Computed values

[r²SCAN+rVV10//rev-vdW-DF2] AlCl2 on Ru(0001) (remark: the same calculation in rev-vdW-DF2 missed its lab check; some starts fell apart, so it may be short-lived): ΔEf (vs. Al(s), HCl(g), H2(g)) = -4.24 eV
[r²SCAN+rVV10//rev-vdW-DF2] IrF on Ir(211) with 7.3 preadsorbed CO per nm², 1.09 nm² cell (remark: the same calculation in rev-vdW-DF2 missed its lab check on clean surfaces; the layer rearranges into a higher form than its reference, and a lower one may exist; the layer has a lower arrangement that the search missed): ΔEf (vs. Ir(s), HF(g), H2(g)) = 0.18 eV, change in adsorption energy relative to the clean surface (positive = weaker binding) = 0.53 eV